Simulation summary

Within GGA-PBEsol, the (010) surface of TiW (space group Cmmm) (6.8 Å film) is found to have a surface energy of 2.71 J m-2.
Within WC, the (110) surface of InN (space group F-43m) (10.7 Å film) (remark: doubtful: it includes the strain energy of another functional's geometry) is found to have a surface energy of 1.40 J m-2.
Within GGA-PBE, a (100)-oriented NbO$_4$Ti surface (space group I$\bar{4}$m2, no. 119) (thickness t = 5.9 Å) is found to have a surface energy of 0.64 J m-2.
The (001) surface of CoSbS (space group P213) (11.5 Å film) was studied in r²SCAN (remark: doubtful: it includes the strain energy of another functional's geometry), where its surface energy equals 1.00 J m-2.
Within r²SCAN, a (001)-oriented D0a Ni$_3$Ta surface (thickness t = 9.0 Å) is found to have a surface energy of 2.78 J m-2.
Within GGA-PBEsol, the (110) surface of LaCu2In (space group Fm-3m) (9.6 Å film) is found to have a surface energy of 1.09 J m-2.
Within MACE-MPA-0 (machine-learned potential), a (110)-oriented CoNiPt$_2$ surface (space group Pmmm, no. 47) (thickness t = 4.4 Å) is found to have a surface energy of 1.73 J m-2.
The (11-20) surface of GaAlNP (space group R3m) (10.3 Å film) was studied in PET-MAD-S 1.6 (machine-learned potential), where its surface energy equals 0.42 J m-2.
Within MEAM (force field), the (11-20) surface of MnFe3 (space group P-6m2) (4.9 Å film) (remark: doubtful: the cells may differ in a second way, such as a distortion that only some of them made, so their differences needn't come from the stated change) is found to have a surface energy of 2.15 J m-2.
Within GGA-PBE, the (110) facet of tetrataenite (FeNi) (thickness t = 3.6 Å) is found to have a surface energy of 2.28 J m-2.
Within LDA, a (11$\bar{2}$0)-oriented As$_4$Ga$_5$P surface (space group R3m, no. 160) (thickness t = 6.0 Å) (remark: doubtful: it includes the strain energy of another functional's geometry) is found to have a surface energy of 0.86 J m-2.
The (100) surface of ZnSiO3 (space group C2/m) (17.8 Å film) was studied in GGA-PBE, where its surface energy equals 1.57 J m-2.